1. Zn2SSe (P-4m2): PBEsol minimum optical phonon frequency ω<sub>min</sub> at the Γ point (imaginary modes negative) 69.69 1/cm
2. orthorhombic gold silver tin antimonide Au<sub>2</sub>Ag<sub>2</sub>SnSb (Pmm2): r2SCAN density of states within about 0.4 eV of the Fermi energy 0.332 states/eV per atom
3. orthorhombic platinum germanide Pt<sub>2</sub>Ge<sub>3</sub> (Pnma), +0.8% uniaxial deformation along [001]: PET-OMAD-S (machine-learned potential) average volume per atom 17 Å^3/atom
4. trigonal FeCu<sub>2</sub>SSe<sub>2</sub> (P3m1), -1% uniaxial deformation along [11-20]: PBEsol average volume per atom 17 Å^3/atom
5. ZrSnSe4 (P-3m1), on the lattice of ZrSnS4: r²SCAN+D3(BJ) average distance from each atom to its closest neighbor 2.653 Å, average nearest-neighbor distance at the 3-coordinate Se site 2.653 Å
6. cubic tungsten oxide WO<sub>2</sub> (Fm-3m), under an applied pressure of 6 GPa: WC density of states within about 0.2 eV of the Fermi energy 1.372 states/eV per atom, mean Fermi velocity ⟨v<sub>F</sub>⟩ 2.175 10⁵ m/s
7. monoclinic beryllium cadmium zinc telluride BeCd<sub>4</sub>Zn<sub>3</sub>Te<sub>8</sub> (Pm): MACE-MPA-0+D3(BJ) (machine-learned potential) average volume per atom 31 Å^3/atom
8. orthorhombic Pd-Cu compound Pd<sub>3</sub>Cu (Pmmm): AM05 (remark: without LO-TO splitting) ω<sub>max</sub>(Γ) 231 1/cm
9. monoclinic ordered Sn<sub>0.125</sub>Si<sub>0.875</sub>C (Pm): optB86b-vdW (remark: doubtful: it includes the strain energy of another functional's geometry) E<sub>form</sub> -0.1 eV per atom
10. PtCd2Zn (P4/mmm): optB88-vdW density of states within about 0.2 eV of the Fermi energy 0.371 states/eV per atom, mean Fermi velocity ⟨v<sub>F</sub>⟩ 9.355 10⁵ m/s
11. rutile ZnF<sub>2</sub> (P4<sub>2</sub>/mnm): GW (G₀W₀@PBE) calculated E<sub>g</sub> (direct) 6.848 eV [measured: band gap 7.0 eV]
12. PtAuNi2Si2 (P3m1), -0.5% biaxial strain in the (0001) plane: LDA length of lattice vector a 3.816 Å, cell length c 6.387 Å, density 11.66 g/cm3, average distance from each atom to its closest neighbor 2.303 Å, minimum first-shell coordination distance d<sub>min</sub> of Ni 2.173 Å, distance from nickel to the furthest atom in its first coordination sphere 2.893 Å
13. tetragonal Co-Ag-Al compound CoAgAl (I4mm), -1.6% uniaxial deformation along [001]: PBE mean Fermi velocity ⟨v<sub>F</sub>⟩ 4.330 10⁵ m/s, E<sub>strained</sub> − E<sub>unstrained</sub> 0.808 meV/atom, uniaxial stress (+ tensile, − compressive) -1.196 GPa
14. zinc-blende GaSb (F-43m), at 2 GPa: r2SCAN density 5.710 g/cm3, average distance from each atom to its closest neighbor 2.625 Å, d<sub>min</sub>(Ga–any atom) 2.625 Å [measured: GaSb (zincblende, F-43m) at ambient pressure: density 5.6 g/cm³ (300 K)]
15. ordered WSe<sub>1.5</sub>S<sub>0.5</sub>, sheet, biaxial strain ε<sub>∥</sub> = +0.5%: r²SCAN+rVV10 (remark: doubtful) ionization energy 5.7 eV
16. hexagonal Mo<sub>3</sub>WS<sub>6</sub>Se<sub>2</sub> (P-6m2), under uniaxial strain of +2.25% in the [11-20] direction, other dimensions fixed: GFN1-xTB (tight binding) directionally averaged hole effective mass (harmonic mean) 1.163 mₑ, E<sub>strained</sub> − E<sub>unstrained</sub> 4.252 meV/atom, uniaxial stress (+ tensile, − compressive) 3.260 GPa
17. InTe, sheet, +2% biaxial strain in its plane: PW91 conduction band minimum below the vacuum level 4.4 eV
18. monoclinic Ga<sub>7</sub>InPAs<sub>7</sub> (Cm): PBE E<sub>form</sub> -0.3 eV per atom
19. orthorhombic lanthanum molybdenum antimonide LaMoSb<sub>3</sub> (Pbcm): r2SCAN calculated electronic band gap 0.0 eV
20. indium sulfide InS, sheet, uniaxial strain of -0.75% in the sheet plane, transverse to the shortest primitive vector: LDA effective mass of electrons 0.23 mₑ
21. orthorhombic tantalum niobium oxide TaNbO<sub>5</sub> (Pmc2<sub>1</sub>), under uniaxial strain of +1.5% in the [010] direction, other dimensions fixed: AM05 (remark: doubtful) directionally averaged hole effective mass (harmonic mean) 4.956 mₑ
22. tetragonal Ti<sub>2</sub>CN (P4/mmm), under an applied pressure of 8 GPa: PBE (remark: without LO-TO splitting) ω<sub>max</sub>(Γ) 618 1/cm
23. cubic cesium cobalt fluoride Cs<sub>3</sub>CoF<sub>6</sub> (Fm-3m): r2SCAN (remark: not the ground state) total magnetic moment per atom 0.4 μB per atom
24. trigonal magnesium zinc oxide Mg<sub>2</sub>ZnO<sub>3</sub> (P-3m1), -1.5% uniaxial deformation along [0001]: r2SCAN minimum optical phonon frequency ω<sub>min</sub> at the Γ point (imaginary modes negative) 148.8 1/cm, mean clamped-ion dielectric constant 3.448, direction-averaged n(0) 1.857, n<sub>e</sub> − n<sub>o</sub> -0.027